Computed values

compound & space group & functional & remark & ω_max(Γ) [cm-1] \\
\hline
Fe₂Ir₇ & P3̄1m & DFT-PBEsol & not the ground state; without LO-TO splitting & 255 \\